[r2SCAN] ScPdZn [Cmcm], neutral Zn vacancy, Zn-rich: defect formation energy (no ionic relaxation) = 1.59 eV, ΔM_net = 0.0 Bohr magnetons
[r2SCAN] BaSi₇N₁₀ [Pc], neutral vacant Ba site (Va_Ba), μ_Ba at the Ba-rich limit: defect formation energy (no ionic relaxation) = 9.18 eV, ΔM_net = 2 Bohr magnetons
[r2SCAN] CaCu₄P₂ [P4₂/mnm], neutral vacant Cu site (Va_Cu), μ_Cu at the Cu-rich limit: defect formation energy (no ionic relaxation) = 0.59 eV, ΔM_net = 0.0 Bohr magnetons
[r2SCAN] 2H-SiC [P63mc], neutral C vacancy, C-rich (remark: may be in an excited spin state): defect formation energy (no ionic relaxation) = 5.49 eV
[r²SCAN+rVV10] Cu₂HgSnTe₃S [Cm], neutral vacant Te site (Va_Te), Wyck. 4b, frac. coords. 0.13 0.25 0.77, Te-rich environment: defect formation energy (no ionic relaxation) = 2.57 eV, ΔM_net = 0.0 Bohr magnetons
[r2SCAN] La₆Mg₂₃P [Fm3̄m], neutral vacant Mg site (Va_Mg), Wyckoff position 4a at (0, 0, 0), Mg-rich limit: defect formation energy (no ionic relaxation) = 1.12 eV
[r²SCAN+rVV10] SbSe2 [C2/m], neutral Se vacancy, site 4i at 0.39 0 0.93, Se-rich: defect formation energy (no ionic relaxation) = 1.34 eV, ΔM_net = 0.0 Bohr magnetons
[r2SCAN] layered perovskite calcium pyroniobate [P2₁], neutral vacant Nb site (Va_Nb), Wyckoff position 2a at (0.41, 0.44, 0.17), Nb-rich limit: defect formation energy (no ionic relaxation) = 19.06 eV, ΔM_net = 1 Bohr magnetons
[r2SCAN] Sr₂RhO₄ (distrontium rhodate) [I4₁/acd], neutral vacant Sr site (Va_Sr), μ_Sr at the Sr-rich limit: defect formation energy (no ionic relaxation) = 8.36 eV, ΔM_net = 2 Bohr magnetons
[r2SCAN] tetragonal lanthanum oxychloride [P4/nmm], neutral vacant O site (Va_O), μ_O at the O-rich limit: defect formation energy (no ionic relaxation) = 6.87 eV, ΔM_net = 0.0 Bohr magnetons
[r2SCAN] half-Heusler ZrRuSb, neutral vacant Sb site (Va_Sb), μ_Sb at the Sb-rich limit: defect formation energy (no ionic relaxation) = 4.61 eV, ΔM_net = 0.0 Bohr magnetons
[r2SCAN] SrAl2(PO4)2F2 [P212121], neutral F vacancy, site 4a at 0.21 0.26 0.46, F-rich: defect formation energy (no ionic relaxation) = 7.09 eV, ΔM_net = 1 Bohr magnetons